According to r²SCAN+U+rVV10, with faces that a learned potential relaxed and DFT didn't, tetragonal cesium vanadium oxide Cs2V5O13 (space group #107) has an E_f (5 nm NP, from slabs relaxed by MLIP, not DFT) of -2.323 eV/atom.

At the r²SCAN+rVV10, with faces that a learned potential relaxed and DFT didn't level, trigonal magnesium aluminum sulfide Mg2Al2S5 (space group #164) shows an E_f (5 nm NP, from slabs relaxed by MLIP, not DFT) of -1.397 eV/atom.

According to r²SCAN+rVV10, with faces that a learned potential relaxed and DFT didn't, orthorhombic SrPtIn intermetallic (space group #62) has an E_f (5 nm NP, from slabs relaxed by MLIP, not DFT) of -0.684 eV/atom.

At the r²SCAN+U, with faces that a learned potential relaxed and DFT didn't level, orthorhombic cesium cobalt oxide Cs2CoO3 (space group #64) shows an E_f (5 nm NP, from slabs relaxed by MLIP, not DFT) of -1.340 eV/atom.